Formula & Symmetry & Case & Theory & Remark & Highest-frequency Γ mode without LO–TO splitting [cm^-1] \\
\hline
Cd$_4$MgSe$_5$ & R3m, No. 160 & - & r²SCAN & without LO-TO splitting & 301 \\
RuTi$_2$Hf & P4/mmm, No. 123 & - & PET-OMat-S (machine-learned potential) & without LO-TO splitting & 285 \\
Hf2NbGe & P4/mmm & - & PET-OMAD-S (machine-learned potential) & without LO-TO splitting & 198 \\
PdMg$_2$ & I4/mmm, No. 139 & on the lattice of Ti2Pd & PET-OMat-S (machine-learned potential) & without LO-TO splitting & 341 \\
LuSr$_2$PO$_6$ & Fm-3m, No. 225 & started as Fm-3m & GGA-PBEsol & without LO-TO splitting & 834 \\
TlNa$_2$CsCl$_4$ & P2/m, No. 10 & - & GGA-PBEsol & without LO-TO splitting & 171 \\
ZnGe2O5 & C2/c & - & r²SCAN & without LO-TO splitting & 892 \\
SeO2 & Pmc21 & +2% uniaxial strain along [010] & HSE06+D3 & without LO-TO splitting & 960 \\